Simulation summary

hexagonal CrRh3 (P6_3/mmc) by DFT (r2SCAN) → ħω_p 4.57 eV, square root of the mean-square Fermi velocity 3.27 ×10⁵ m/s, interconnect figure of merit ρλ 8.52 ×10⁻¹⁶ Ω m², smallest principal plasma frequency 3.85 eV, largest principal plasma frequency 4.89 eV, ρλ product along the best axis 7.64 ×10⁻¹⁶ Ω m²
VP2H8Br6 (I4/m) by r²SCAN+rVV10 → ⟨V_Bader⟩(V) 9.4 Å3, ⟨V_Bader⟩(P) 8.5 Å3, ⟨V_Bader⟩(H) 8.1 Å3, ⟨V_Bader⟩(Br) 34.2 Å3